compound	space group	system	theory	remark	result
Bi2Ca3O	Cmcm	(110) slab	r2SCAN+rVV10	-	surface energy per unit area 0.69 J/m2
MnGa4	Pnnm	(121) surface	DFT (r2SCAN)	-	surface energy per unit area 0.85 J/m2
Ba2InO6Os	Fm-3m	-	hybrid DFT (HSE06)	-	calculated Eg (direct) 2.62 eV; ρ 8.10 g/cc; formation energy with respect to competing phases -54 meV per atom
InNNi3	Pm-3m	-	DFT (r2SCAN)	-	ρ 8.96 g/cc; formation energy with respect to competing phases -37 meV per atom; cohesive energy (E_coh) 4.37 eV atom⁻¹; electronic density of states at the Fermi level N(EF) 0.30 per eV per atom
AlGeLiS4	I-4	-	the RPA on formation and cohesion (on r2SCAN's orbitals)	-	RPA energy of formation ΔEf -1.05 eV atom⁻¹; RPA cohesive energy 3.83 eV atom⁻¹
monoclinic iron germanide	-	-	DFT (r2SCAN)	not an altermagnet	degree of spin polarisation of a current flowing in the best direction 0.00 %; maximum altermagnetic spin splitting 0.00 eV; average AM spin splitting 0.000 eV
Y3Os	Pnma	(010) surface	DFT (r2SCAN)	-	surface energy per unit area 1.05 J/m2
Co2GeNSr	Cmcm	-	DFT (r2SCAN)	-	ρ 6.61 g/cc; formation energy with respect to competing phases 38 meV per atom; cohesive energy (E_coh) 4.39 eV atom⁻¹; electronic density of states at the Fermi level N(EF) 0.37 per eV per atom
L12 ZrIr3	Pm-3m	(110) surface	DFT (r2SCAN)	-	surface energy per unit area 2.87 J/m2
calcium ferrite-type CaAl2O4	Pnma	-	DFT (r2SCAN)	-	K0 205 GPa
AsTeY	Pnma	-	DFT (r2SCAN)	-	ρ 6.33 g/cc; formation energy with respect to competing phases -13 meV per atom; cohesive energy (E_coh) 4.45 eV atom⁻¹
Ag3S4Sb	I-42m	-	hybrid DFT (HSE06)	-	calculated Eg (direct) 1.31 eV; calculated band gap including spin-orbit coupling 1.28 eV; ρ 4.83 g/cc; formation energy with respect to competing phases 6 meV per atom
Ca2LaO6Ru	Pc	-	r2SCAN+rVV10	-	V/N 13.1 Å³ per atom
B2Cr2Mg	I4/mmm	-	DFT (r2SCAN)	-	K0 101 GPa
Hf2Ni	I4/mcm	(301) surface, no spin	DFT (r2SCAN)	-	work function Φ 3.76 eV
CrCuSe4Zr	Imma	-	DFT (r2SCAN)	-	ρ 5.66 g/cc; formation energy with respect to competing phases 9 meV per atom; cohesive energy (E_coh) 4.33 eV atom⁻¹